Simulation summary

Si in Ge(001) at +0.5% strain under I at Δμ = −0.48 eV / VASP (PBE) / surface energy: 0.769 J/m² / distance to a phase boundary: 0.040 eV / segregation energy: -0.0655 eV
arsenic in silicon (001) under antimony at Δμ = −0.4 eV / r2SCAN / surface energy: 0.721 J/m² / clearing potential: -1.07 eV / distance to a phase boundary: 0.67 eV / segregation energy: -1.11 eV